Simulation summary

Task: estimate the r²SCAN result for AgKTe (P4/nmm).
Answer: harmonic mean of the directional hole effective masses 0.421 mₑ

Q: What does r2SCAN-L give for ScInCs₂S₄ (P3̄m1) (remark: doubtful)?
A: The harmonic mean of the directional hole effective masses is 0.766 mₑ.

Q: What does TASK give for AlB2PAs2 (Imm2)?
A: The harmonic mean of the directional hole effective masses is 0.244 mₑ.

Q: What does r²SCAN give for BaNa₂S₂ (P3̄m1)?
A: The harmonic mean of the directional hole effective masses is 1.076 mₑ.

Q: What does r²SCAN give for Au₂CaGeS₄ (I222)?
A: The harmonic mean of the directional hole effective masses is 0.593 mₑ.

Task: estimate the mBEEF result for InKCs₂I₄ (P2/m) (remark: doubtful).
Answer: harmonic mean of the directional hole effective masses 1.551 mₑ

Task: estimate the PBEsol+D3(BJ) result for Be5Se2Te3 (I-4m2).
Answer: harmonic mean of the directional hole effective masses 0.312 mₑ

Task: estimate the GGA-PBEsol result for Ag₂GeCdCl₆ (R3).
Answer: harmonic mean of the directional hole effective masses 1.505 mₑ, Hill shear modulus 9.20 GPa, polycrystalline Young's modulus (Hill) 25.97 GPa, c11 64.63 GPa and c12 45.06 GPa

Task: estimate the SOGGA result for InTlH₂S₂ (P1̄).
Answer: harmonic mean of the directional hole effective masses 1.670 mₑ

Q: What does MGGAC give for MgSc2SiO6 (R3)?
A: The harmonic mean of the directional hole effective masses is 2.107 mₑ.

Task: estimate the optB86b-vdW+U result for MgSiO₃ (Ibam).
Answer: harmonic mean of the directional hole effective masses 2.131 mₑ

Task: estimate the r²SCAN result for BaAl2Se4 (I4/m).
Answer: harmonic mean of the directional hole effective masses 0.957 mₑ